DFT results

platinum monogermanide (space group F-43m, cubic), constrained to the SnGe lattice | revPBE | density of states within about 0.2 eV of the Fermi level 0.613 states/eV per atom | mean Fermi velocity 6.313 10⁵ m/s